Simulation summary

compound & system & method & remark & dTS(Si-Cl), breaking bond [Å] & abs(ν_imag) at the TS, rigid slab [cm^-1] & Bader charge on the adsorbate in the transition state (net) [e] & zero-point energy contribution to the forward activation barrier [eV] \\
\hline
SiBrCl3* → SiBrCl2* + Cl* on the Si/Ti-terminated C54-TiSi2(131) surface (lattice parameters a < b < c) & - & rev-vdW-DF2 & - & 2.18 & 61 & -0.35 & -0.02 \\
reaction SiHCl3* → SiHCl2* + Cl* on Si-terminated TaSi2(10-12) precovered with 7.9 Cl per nm² & 1.53 nm² of surface per periodic cell & rev-vdW-DF2 & the layer has a lower arrangement that the search missed; the surface itself rearranges; counts from the reactant's rearranged layer; the top may be too high, as its layer is in a higher form than the reactant's; may include a further rebuilding of the surface & 2.25 & 157 & -0.25 & -0.07 \\